At the r2SCAN meta-GGA level, La3Fe2O7 (I4/mmm, No. 139) shows a net moment of 0.71 μB/atom. At the DFT (PBEsol) level, Ta2Mn3Al (Cmmm) shows a net moment of 0.29 μB/atom. At the r2SCAN meta-GGA level, BaNiO3 (Pm-3m) (remark: doubtful) shows a net moment of 0.28 μB/atom. According to r2SCAN meta-GGA, hexagonal europium sesquioxide has a net moment of 2.40 μB/atom. At the DFT (PBEsol) level, manganese disilicide (MnSi2) (Fm-3m, No. 225) shows a net moment of 0.48 μB/atom. According to SCAN+rVV10, Co2GaGe (Fm-3m, No. 225) (+1.5% [111] uniaxial strain) has a net moment of 0.37 μB/atom. According to r2SCAN meta-GGA, SmIn2O4Cl (P4/mmm, No. 123) has a net moment of 0.61 μB/atom. At the HSE06 hybrid DFT level, MnGeBr4 (C2/m, No. 12) shows a net moment of 0.83 μB/atom. According to DFT-LDA, PtFe5 (C2/m) (spins ferromagnetic) has a net moment of 2.20 μB/atom. According to mBEEF, VPt2S6 (R-3, No. 148) (AFM, alternating (10-10) planes) has a net moment of 0.00 μB/atom. According to DFT (PBEsol), KMnOSe (P4/nmm) (remark: not the ground state) has a net moment of 1.00 μB/atom. According to GAM, TiScBr6 (R-3, No. 148) (constrained to the TiGaBr6 lattice) has a net moment of 0.12 μB/atom. At the SCAN+rVV10 level, TmMn2Sn2 (I4/mmm, No. 139) (constrained to the TmMn2Ge2 lattice) shows a net moment of 1.21 μB/atom. According to r2SCAN meta-GGA, RbKCu2F6 (I422, No. 97) (under 4 GPa pressure) (remark: doubtful) has a net moment of 0.00 μB/atom. According to HISS, MnPd3Ni12 (P4/mmm, No. 123) (remark: doubtful: the run may have ended in a false, metastable or unconverged electronic or spin state) has a net moment of 0.91 μB/atom. At the r2SCAN meta-GGA level, Co7Ag (P-6m2, No. 187) (+2.4% [11-20] uniaxial strain) shows a net moment of 1.55 μB/atom.